Computed values

With SG4, we obtain for Rh2Ga2Ge in #164 a computed band gap of 0.00 eV.
Calculations on Ti3Cu2AgS8 in #166 with DFT-HSE06 yield a computed band gap of 0.00 eV.